First-principles data

[HSE06+D3] Pb7Ti12SnO32 in Cm: formation energy = -2.5 eV/atom
[r2SCAN+rVV10] Y₂Te₂Se in R-3m: formation energy = -1.8 eV/atom